shorted thin-film capacitor of wurtzite-structured Al0.86Sc0.14N(0001) with V-terminated VN(111) as top and bottom electrodes, 8-cation-plane alloy film, zigzag-chain minority-cation order, VN (rock salt) strained to match, abrupt contacts, single-domain state, planes indexed from the contact P points away from
functional: r2SCAN+rVV10
remark: not checked against measurements
out-of-plane polar cation–anion displacement in cation layer 7: 0.58 angstrom
out-of-plane polar cation–anion displacement in cation layer 8: 0.61 angstrom

shorted capacitor of wurtzite Al0.67Sc0.33N (0001) on Mo(110) and under Ru(0001), 8 cation planes thick, ordered alloy with zigzag chains of the rarer cation, bcc Mo and hcp Ru strained to fit the film, abrupt single-domain model, polarized away from the top interface, planes counted from the interface that the polarization points away from
functional: r2SCAN+rVV10
remark: not checked against measurements
out-of-plane polar cation–anion displacement in cation layer 7: 0.50 angstrom
out-of-plane polar cation–anion displacement in cation layer 8: 0.53 angstrom

shorted capacitor of wurtzite Al0.67Sc0.33N (0001) on Pt(111) and under Ti(0001), 8 cation planes thick, ordered alloy with zigzag chains of the rarer cation, fcc Pt and hcp Ti strained to fit the film, single domain, polarized toward the top interface, planes counted from the interface that the polarization points away from
functional: r2SCAN+rVV10
remark: not checked against measurements; an electrode reconstructed; an interface reacted
out-of-plane polar cation–anion displacement in cation layer 7: 0.54 angstrom
out-of-plane polar cation–anion displacement in cation layer 8: -2.29 angstrom

PbZr0.5Ti0.5O3(001) thin-film capacitor (polar tetragonal P4mm phase) with Ni-terminated NiAl(001) electrodes at zero bias (short circuit), 17 cation planes thick, ending in (Zr,Ti)O2, ordered alloy, CsCl-type NiAl strained to fit the film, abrupt single-domain model, planes counted from the interface that the polarization points away from
functional: r2SCAN+rVV10
remark: not checked against measurements
out-of-plane polar cation–anion displacement in cation layer 7: 0.30 angstrom
out-of-plane polar cation–anion displacement in cation layer 8: 0.40 angstrom
out-of-plane polar cation–anion displacement in cation layer 9: 0.30 angstrom
out-of-plane polar cation–anion displacement in cation layer 10: 0.40 angstrom
out-of-plane polar cation–anion displacement in cation layer 11: 0.31 angstrom
out-of-plane polar cation–anion displacement in cation layer 12: 0.41 angstrom

metal-ferroelectric-metal stack of (001)-oriented P4mm PbZr0.5Ti0.5O3 and V(001) electrodes at zero bias, 17 cation planes thick, ending in (Zr,Ti)O2, ordered alloy, bcc V strained to fit the film, abrupt single-domain model, planes counted from the interface that the polarization points away from
functional: r2SCAN+rVV10
remark: not checked against measurements; the electrode is strained by up to 5.3%
out-of-plane polar cation–anion displacement in cation layer 7: 0.36 angstrom
out-of-plane polar cation–anion displacement in cation layer 8: 0.48 angstrom
out-of-plane polar cation–anion displacement in cation layer 9: 0.35 angstrom
out-of-plane polar cation–anion displacement in cation layer 10: 0.47 angstrom
out-of-plane polar cation–anion displacement in cation layer 11: 0.35 angstrom
out-of-plane polar cation–anion displacement in cation layer 12: 0.47 angstrom

wurtzite Al0.67Sc0.33N(0001) sandwiched between short-circuited Co(0001) electrodes, 8 cation planes thick, ordered alloy with zigzag chains of the rarer cation, hcp Co strained to fit the film, abrupt single-domain model, planes counted from the interface that the polarization points away from
functional: r2SCAN+rVV10
remark: not checked against measurements; an electrode reconstructed
out-of-plane polar cation–anion displacement in cation layer 7: 0.50 angstrom
out-of-plane polar cation–anion displacement in cation layer 8: 0.55 angstrom

a shorted capacitor of wurtzite Al0.67Sc0.33N (0001) between Mo(110) electrodes, 8 cation planes thick, ordered alloy with zigzag chains of the rarer cation, bcc Mo strained to fit the film, abrupt single-domain model, with Nb in place of the metal of the electrode's first plane at its top interface, polarized toward the top interface, planes counted from the interface that the polarization points away from
functional: r2SCAN+rVV10
remark: not checked against measurements
out-of-plane polar cation–anion displacement in cation layer 7: 0.51 angstrom
out-of-plane polar cation–anion displacement in cation layer 8: 0.55 angstrom

shorted capacitor of wurtzite AlN (0001) on Pt(111) and under Ti-ended TiN(111), 8 cation planes thick, fcc Pt and rock-salt TiN strained to fit the film, abrupt single-domain model, polarized toward the top interface, planes counted from the interface that the polarization points away from
functional: r2SCAN+rVV10
remark: not checked against measurements; an electrode reconstructed
out-of-plane polar cation–anion displacement in cation layer 7: 0.57 angstrom
out-of-plane polar cation–anion displacement in cation layer 8: 0.61 angstrom

wurtzite ZnO(0001) slab between two RuAl(110) contacts held at equal potential, single-domain ferroelectric 8 cation planes thick, misfit taken up by straining CsCl-type RuAl, abrupt interfaces, P directed from plane 1 toward the opposite interface
functional: r2SCAN+rVV10
remark: not checked against measurements; the electrode is strained by up to 6.2%; an electrode reconstructed
out-of-plane polar cation–anion displacement in cation layer 7: 0.65 angstrom
out-of-plane polar cation–anion displacement in cation layer 8: 0.73 angstrom